{"compound": "LaNi2Al3", "space_group": "No. 191", "method": "r²SCAN+rVV10", "density [g/cm³]": 5.59, "energy above competing phases [meV/atom]": 61, "cohesive energy [eV/atom]": 4.80, "states at Fermi level [per eV per atom]": 0.60}
{"compound": "Pb(SCN)2 (lead(II) thiocyanate)", "space_group": "No. 15", "method": "r²SCAN", "density [g/cm³]": 4.04, "energy above competing phases [meV/atom]": 250, "cohesive energy [eV/atom]": 4.74, "experiment": "density 3.82 g/cm³ (298 K)"}
{"compound": "Ca3Pb", "space_group": "No. 221", "method": "r²SCAN", "density [g/cm³]": 4.25, "energy above competing phases [meV/atom]": 53, "cohesive energy [eV/atom]": 2.75, "states at Fermi level [per eV per atom]": 0.07}
{"compound": "K2Mn2AsP", "space_group": "P4mm", "method": "r²SCAN", "density [g/cm³]": 3.42, "energy above competing phases [meV/atom]": 3, "cohesive energy [eV/atom]": 3.09}
{"compound": "Th4Be3C5", "space_group": "Pmm2", "method": "vdW-DF3-opt2", "density [g/cm³]": 9.04, "energy above competing phases [meV/atom]": 49, "states at Fermi level [per eV per atom]": 0.45}
{"compound": "Cs2TiSe3", "space_group": "No. 63", "method": "r²SCAN+rVV10", "density [g/cm³]": 4.44, "energy above competing phases [meV/atom]": -56, "cohesive energy [eV/atom]": 3.95}
{"compound": "Cu2ZnZrTe4", "space_group": "No. 111", "method": "r²SCAN", "density [g/cm³]": 5.82, "energy above competing phases [meV/atom]": 47, "cohesive energy [eV/atom]": 3.55}
{"compound": "BaTaNbO6", "space_group": "No. 143", "method": "r²SCAN", "density [g/cm³]": 5.98, "energy above competing phases [meV/atom]": 16, "cohesive energy [eV/atom]": 6.91}